DFT results

We ran r2SCAN on an Os_Fe center in B2 iron monosilicide (3.12% Os) and found that its cell length a is 2.735 Å, its mean distance between the dopant and its 8 nearest neighbours is 2.435 Å and its change in cell volume per atom is 0.941 %.